Compound  Space group  System  Functional  Remark  Electron affinity [eV]  experimental value
HInO2  Pmn2_1  (100) facet, 5.0 Å slab  r²SCAN  -  4.4  -
CsAg3S2  C2/m  (100) facet, 14.6 Å slab  r²SCAN  -  3.3  -
AlScGaN3  I4mm  (110) facet, 6.5 Å slab  PW91  -  2.8  -
Sn3S2Se4  C2/m  two-dimensional structure, 2L  PBE+D3(BJ)  -  5.2  -
beta-trisilicon tetranitride  -  (0001) facet, 4.4 Å slab  r²SCAN  -  4.3  Si3N4 (amorphous): electron affinity 2.1 eV
Al2InGaO6  P-3m1  (10-10) surface, 8.2 Å film  revPBE  -  3.9  -
LiGaSe2  I-42d  (110) surface, 6.2 Å film  vdW-DF2  -  3.6  -
zinc-blende Si0.5Ge0.5  F-43m  (110) facet, 7.9 Å thick hydrogen-passivated film  WC  -  3.3  -
InGaAlBSb4  Cm  (010) facet, 4.3 Å slab  r²SCAN  -  4.0  -
ordered GeSe0.75Te0.25  -  aluminum atom occupying a germanium lattice site (next to 2 Se and 1 Te) in a sheet, on 1 of 16 sublattice sites  HSE  doubtful: the k-mesh, or the interpolation on it, may be too coarse  3.6  -
AlN  -  sheet  HSE06@PBE  -  2.1  -
Sr2TiSnO6  I4/m  (100) surface, 5.7 Å film  GGA-PBE  -  2.4  -
ordered Sn0.5Si0.5O2  I-4  (100) facet, 7.9 Å slab  DFT-LDA  -  6.0  -
zinc-blende ZnO  -  (110) facet, 11.3 Å slab  GGA-PBEsol  -  5.0  ZnO (P63mc): electron affinity 4.35 eV (approximate)
Ga2TeSe  R3m  sheet, 2 layers  PBE+D3(BJ)  doubtful  4.6  -
Cd2AsBr  P3m1  (11-20) facet, 9.0 Å slab  GGA-PBEsol  -  4.4  -